Calculated properties

r2SCAN+rVV10 predicts that perovskite-type PbSnO3 (space group R3c, zero stress, pseudocubic axes with a ≤ b ≤ c) (remark: not checked against measurements) has an average a-axis polar displacement of tin atoms of 0.076 Å, a mean polar displacement Δ_Sn along b of 0.076 Å and a mean Sn polar displacement along the c axis of 0.076 Å.